DFT-r2SCAN gives C at the Σ3 (111)[1-10] symmetric tilt grain boundary (coherent twin) in fcc Ir (1.3 solute atoms per nm²) (remark: this method missed its lab check; the solute's site lies off the boundary plane) a solute segregation energy from its most stable site in bulk Ir to the most favourable segregation site (negative for exothermic segregation) of 0.02 eV.